First-principles data

Task: estimate the LDA result for hexagonal Y<sub>3</sub>CuGa<sub>2</sub>Al<sub>3</sub> in P-62m.
Answer: volume 18.7 Å³/atom